First-principles data

crystal; space group; system; method; remark; result
O vacancy in amorphous Ga–Zn–O with a cation ratio Ga:Zn of 1:2; -; sample #2, 156 atoms; HSE06 (relaxed in HSE06) + transition-state theory with r2SCAN prefactors; "a learned potential made the glass; not checked against measurements; corrected for the glass's own relaxation"; "log10 of the defect's diffusivity in cm²/s (at 100 °C, Fermi level at the conduction band minimum, with trapping at charge 0) -27.1; log10 of the defect's diffusivity in cm²/s (at 200 °C, Fermi level at the conduction band minimum, with trapping at charge 0) -21.9; log10 of the defect's diffusivity in cm²/s (at 300 °C, Fermi level at the conduction band minimum, with trapping at charge 0) -18.5; log10 of the defect's diffusivity in cm²/s (at 400 °C, Fermi level at the conduction band minimum, with trapping at charge 0) -16.0"
single Nb_Si defect 0.5 Å beneath the Si-terminated t-MoSi₂(112) surface; -; niobium relaxes away from the ideal site; rev-vdW-DF2; this method missed its lab check on pure metals; "substitution energy (Nb taken from solid Nb, Si returned to solid Si) 1.05 eV; segregation energy (from the like site 4.4 Å deep, negative if this site is favored) -0.50 eV"
α-cristobalite SiO₂(101) slab with single (Q3) silanols at a coverage of 4.9 nm⁻²; -; "surface O atom (bonded to Si, and to Hf of the adsorbate; 0.3 Å below the adsorbate-free surface's top heavy atom) beside the adsorbed product of the step O-Hf(NEtMe)3* + H2 → O-HfH(NEtMe)2* + HNEtMe (earlier: Hf(NEtMe)4 binds at O-H and loses NEtMe as HNEtMe), at a coverage of 0.61/nm²"; PBEsol ΔSCF on r2SCAN+rVV10 geometries; "its lab check passed, but had no case like this; the product may have lower forms"; "core-level O 1s binding energy (from the vacuum level of the adsorbate-free surface, calibrated to one measured line) 536.54 eV; core-level O 1s binding-energy shift (relative to the substrate's own line) -1.41 eV"
cerium-doped HfO₂ in the polar Pca2_1 phase, Ce on 12.5% of cation sites; -; unstressed, one Hf₂₈Ce₄O₆₄ SQS, uniform polarization inversion, polar → tetragonal → reversed polar; r2SCAN+rVV10; -; "mean travel of the anions relative to the cations 0.540 Å; effective charge of an anion over its travel -1.93 e"
Zn(NH₂)⁺ + NH₂ + 2e⁻ channel in electron ionization of gas-phase Zn(NH₂)₂; -; -; PBE0-D3(BJ)//ωB97X-D3(BJ); not checked against measurements; thermochemical threshold energy at 0 K 11.51 eV
breakdown of Al(CH₃)₂F already adsorbed on molybdenum (321) into Al(CH₃)F* and CH₃*; -; -; RPBE//rev-vdW-DF2; this method puts whole depositions too far uphill; reaction energy (each species adsorbed separately) -0.78 eV
a-Al₂O₃ surface, F surface density 7.2 nm⁻²; -; top Al atom (originally bonded to 2 O and 2 F) carrying 1 I (the surface has 1 F fewer), cell area 1.11 nm²; r2SCAN+rVV10; "one patch of a glass that a learned potential made; the surface is metastable, as it has a lower form"; "Bader charge of the Al atom 2.52 e; outward displacement of the Al atom 0.04 Å; length of the Al atom's shortest bond to the surface 1.75 Å; number of the Al atom's remaining bonds to the surface 3"
beta-Si₃N₄; P6₃/m; pair made of titanium substituting for silicon and a hydrogen interstitial defect (Ti_{Si}–Hᵢ), 0 charge state, S = 1/2, symmetry close to Cs; PBEsol on HSE06 geometries; -; "net spin on all the H atoms 0.02 electrons; net spin on all the N atoms 0.11 electrons; net spin on all the Si atoms 0.09 electrons; net spin on all the Ti atoms 0.78 electrons"
Ru(C6H6)(chd) adsorbed on Ru(0001) precovered with 7.5 NH per nm²; -; 1.59 nm² cell, chd: 1,3-cyclohexadiene; rev-vdW-DF2; -; "longest Ru-C bond length within the adsorbate 2.29 Å; longest C-C bond length within the adsorbate 1.54 Å"
amorphous 1:1:2 indium-gallium-zinc oxide; -; "Zn atom (neighbours O at 1.90, 1.96 and 2.00 Å; nearest metal Zn at 2.56 Å; 1.77 Å from the defect) with the most spin in its sphere at an O vacancy (charge +1; the missing O was bonded to 1 In, 1 Ga and 2 Zn; nearest metals Zn at 1.8 Å, Zn at 2.1 Å, In at 2.1 Å, Ga at 2.4 Å and Zn at 3.5 Å)"; r²SCAN; "a learned potential made the glass; it may ionize in a larger cell; this form is never the stable one in HSE06"; "net s spin on the atom (in its PAW sphere) 0.044 electrons; net p spin on the atom (in its PAW sphere) 0.048 electrons; net d spin on the atom (in its PAW sphere) 0.013 electrons"
C40 TaGe₂; -; geometry optimized at the r²SCAN level; PBEsol + Boltzmann transport with a constant mean free path; the same calculation in r2SCAN missed its lab check; "apparent carrier density from the size of the mean Hall coefficient at 295 K 1.59 ×10²² cm⁻³; Hall mobility at 295 K per nm of mean free path 2.27 cm²/(V s)"
gaseous N2H2; -; name: diazene; B2GP-PLYP-D3(BJ)//ωB97X-D3(BJ); -; "vertical ionization energy 10.05 eV; adiabatic ionization energy 9.41 eV"